monoclinic Co$_{2}$Zr$_{2}$Sc$_{3}$ (C2/m, #12)
functional: SevenNet-l3i5 (machine-learned potential)
lowest optical phonon at the zone centre (negative if imaginary): 68.86 cm⁻¹